DFT results

Mg5Bi2Te2 (space group I-42d), Na_Mg defect by the study of a defect (r²SCAN+rVV10, against HSE06's band edges, with one trapped carrier's self-interaction removed) -> defect formation enthalpy at mid-gap EF under the growth conditions most favourable to the defect 0.70 eV
YCu2ScTe2Se2 (space group R3m), H_i defect by the study of a defect (r²SCAN, against HSE06's band edges) -> defect formation enthalpy at mid-gap EF under the growth conditions most favourable to the defect 1.25 eV
Mg2ZnTe3 (space group Cmc21), Cr_Mg defect by the study of a defect (r²SCAN, against HSE06's band edges) -> defect formation enthalpy at mid-gap EF under the growth conditions most favourable to the defect 0.87 eV
KYMgCdSe2S2 (space group R3m), P_S defect by the study of a defect (r²SCAN, against HSE06's band edges, with one trapped carrier's self-interaction removed) -> defect formation enthalpy at mid-gap EF under the growth conditions most favourable to the defect 1.23 eV
Mg5In4Ga2O8(PO4)4 (space group C2/m), Vac_Mg defect by the study of a defect (r²SCAN+rVV10, against HSE06's band edges, with one trapped carrier's self-interaction removed) -> defect formation enthalpy at mid-gap EF under the growth conditions most favourable to the defect 1.29 eV
ordered Mg0.5Cd0.5BeS2 (space group P21), P_S defect by the study of a defect (r²SCAN, against HSE06's band edges, with one trapped carrier's self-interaction removed) -> defect formation enthalpy at mid-gap EF under the growth conditions most favourable to the defect 0.88 eV
K3BiO (space group P21/m), H_i defect by the study of a defect (r²SCAN+rVV10, against HSE06's band edges) -> defect formation enthalpy at mid-gap EF under the growth conditions most favourable to the defect 1.02 eV
Pb2O3 (space group P21/c), Vac_Pb defect by the study of a defect (r²SCAN+rVV10, against HSE06's band edges) -> defect formation enthalpy at mid-gap EF under the growth conditions most favourable to the defect 2.93 eV